Calculated properties

[r2SCAN+DMFT at 600 K, paramagnetic] actinium cobalt nitride Ac2CoN2 [I4/mmm], double counting: following, bands: r2scan, kelvin: 600: DMFT gap in the paramagnetic phase = 0.0 eV, maximum persistent local magnetic moment along one axis in the paramagnetic state (DMFT) = 1.13 μB, maximum instantaneous local moment along a single axis (DMFT) = 1.65 μB
[PBEsol+DMFT at 600 K with a fixed double counting, paramagnetic] V-Mn compound V3Mn [R-3m], double counting: fixed, bands: pbesol, kelvin: 600: DMFT gap in the paramagnetic phase = 0.0 eV, m*/m_band (DMFT) = 1.29, γ_DMFT per f.u. = 11.5 mJ/(mol K²), maximum persistent local magnetic moment along one axis in the paramagnetic state (DMFT) = 0.28 μB, maximum instantaneous local moment along a single axis (DMFT) = 2.02 μB
[r2SCAN+DMFT at 600 K with a fixed double counting, paramagnetic] titanium iron gallium carbide Ti5Fe2GaC5 [P4/mmm], double counting: fixed, bands: r2scan, kelvin: 600: DMFT gap in the paramagnetic phase = 0.0 eV, maximum persistent local magnetic moment along one axis in the paramagnetic state (DMFT) = 1.20 μB, maximum instantaneous local moment along a single axis (DMFT) = 2.04 μB
[PBEsol+DMFT at 600 K with J = 0.41 eV and a fixed double counting, paramagnetic] Nb-Fe compound NbFe2 [Fd-3m], j: 0.41, double counting: fixed, bands: pbesol, kelvin: 600: DMFT gap in the paramagnetic phase = 0.0 eV, m*/m_band (DMFT) = 1.46, γ_DMFT per f.u. = 19.5 mJ/(mol K²), maximum persistent local magnetic moment along one axis in the paramagnetic state (DMFT) = 0.35 μB, maximum instantaneous local moment along a single axis (DMFT) = 1.73 μB
[PBEsol+DMFT at 600 K with a fixed double counting, paramagnetic] Co-Ti-In compound Co2TiIn [Pmma]: DMFT gap in the paramagnetic phase = 0.0 eV, m*/m_band (DMFT) = 1.74, γ_DMFT per f.u. = 27.6 mJ/(mol K²), maximum instantaneous local moment along a single axis (DMFT) = 1.65 μB, maximum persistent local magnetic moment along one axis in the paramagnetic state (DMFT) = 0.63 μB
[PBEsol+DMFT at 600 K with a fixed double counting, paramagnetic] Co-Ni compound Co14Ni [P42/mnm]: DMFT gap in the paramagnetic phase = 0.0 eV, m*/m_band (DMFT) = 2.42, γ_DMFT per f.u. = 314.3 mJ/(mol K²), maximum instantaneous local moment along a single axis (DMFT) = 1.70 μB, maximum persistent local magnetic moment along one axis in the paramagnetic state (DMFT) = 1.04 μB
[PBEsol+DMFT at 600 K with a fixed double counting, paramagnetic] iron oxide FeO3 [Pm-3m], double counting: fixed, bands: pbesol, kelvin: 600: DMFT gap in the paramagnetic phase = 0.0 eV, maximum persistent local magnetic moment along one axis in the paramagnetic state (DMFT) = 1.69 μB, maximum instantaneous local moment along a single axis (DMFT) = 2.33 μB
[r2SCAN+DMFT at 600 K with a fixed double counting, paramagnetic] Ni-Rh-In compound Ni2RhIn [F-43m], double counting: fixed, bands: r2scan, kelvin: 600: DMFT gap in the paramagnetic phase = 0.0 eV